DFT results

1. Mo<sub>10</sub>Na<sub>6</sub>O<sub>33</sub> in P-1, triclinic: DFT (r2SCAN) n-type DOS effective mass 7.1 m0, conduction band effective density of states N<sub>c</sub> at 300 K 4.8e+20 cm⁻³, splitting between the lowest and second-lowest conduction bands 0.00 eV, hole effective mass m<sub>h</sub>* 9.9 m0, hole DOS mass m<sub>dh</sub> 6.8 m0, valence band effective density of states N<sub>v</sub> at 300 K 4.5e+20 cm⁻³
2. Co<sub>5</sub>GaSc<sub>5</sub> in Cmcm, orthorhombic: DFT (r2SCAN) Sc 3d orbital occupancy per atom 1.8, DOS-weighted average of E − E<sub>F</sub> over occupied Sc 3d states -1.88 eV, Co 3d orbital occupancy per atom 7.9, DOS-weighted average of E − E<sub>F</sub> over occupied Co 3d states -2.11 eV, Ga 4s orbital occupancy per atom 1.3, DOS-weighted average of E − E<sub>F</sub> over occupied Ga 4s states -7.11 eV
3. Ag2Au3Zn6 in Cmmm: DFT (r2SCAN) plasma energy ħω_p 6.75 eV, rms electron group velocity at E<sub>F</sub> 10.8 ×10⁵ m/s, ρ<sub>0λ</sub> product 12.4 ×10⁻¹⁶ Ω m², lowest Drude plasma frequency 6.36 eV, largest principal plasma frequency 6.99 eV, ρλ product along the best axis 12.2 ×10⁻¹⁶ Ω m²
4. BaAl2Sb2O7 in R32: DFT (r2SCAN) incompressibility 61 GPa
5. MgSb<sub>2</sub>Sr in Pnma, orthorhombic: r²SCAN+rVV10 interband contribution to ε<sub>2</sub> at 0.5 eV 15, interband contribution to ε<sub>2</sub> at 0.75 eV 18, interband contribution to ε<sub>2</sub> at 1 eV 14, interband contribution to ε<sub>2</sub> at 1.25 eV 12, interband contribution to ε<sub>2</sub> at 1.5 eV 15, interband contribution to ε<sub>2</sub> at 2 eV 7.8
6. C20H18CoN6O10 in P-1: r²SCAN+rVV10 shortest O–H distance 0.98 Å, shortest C–H distance 1.08 Å, shortest N–H distance 1.08 Å, shortest C–O distance 1.22 Å, shortest C–N distance 1.33 Å, shortest C–C distance 1.38 Å
7. CaCr3O(PO4)3 in P21/m: r²SCAN+U electron band mass 3.40 m0
8. C<sub>3</sub>Ca<sub>3</sub>Se in P1, triclinic: hybrid DFT (HSE06) calculated smallest direct gap 2.00 eV, calculated band gap in the presence of spin-orbit coupling 1.40 eV
9. Br<sub>6</sub>Cu<sub>2</sub>PuRb in R-3, rhombohedral: r²SCAN+rVV10 volume 35.1 Å3/atom
10. CuV2Te2O10 in P-1: DFT (r2SCAN) energy above the ground-state hull 1 meV per atom, energy of cohesion 4.77 eV per atom, volumetric mass density 5.40 g/cm³, formation energy with SOC -1.687 eV per atom
11. BaCuFeF7 in C2: r²SCAN+U shifted to the HSE06 gap n<sub>∞</sub> 1.55, ε<sub>∞</sub> 2.39, refractive index at 589 nm 1.56, optical birefringence (λ → ∞) 0.023, birefringence at 589 nm 0.024, Abbe's number 62
12. Cu4AuBi in F-43m: DFT (r2SCAN) interband contribution to ε<sub>2</sub> at 3 eV 13, interband contribution to ε<sub>2</sub> at 5 eV 6.1